WOCl₄* → WOCl₃* + Cl* on I-precovered, Si-terminated tetragonal WSi₂(112) (5.6 I/nm²), in-plane cell area 1.24 nm²; rev-vdW-DF2 (remark: the layer has a lower arrangement that the search missed; the barrier may be too high, as the path starts above the reactants' lowest state; the saddle has no imaginary mode on a rigid slab; the surface itself rearranges; the layer rearranges into a higher form than its reference, and a lower one may exist; may include a further rebuilding of the surface); tungsten-chlorine distance in the activated complex (bond being broken) 2.72 Å; net adsorbate charge at the transition state from Bader analysis -1.18 e; zero-point energy correction to the forward activation energy 0.00 eV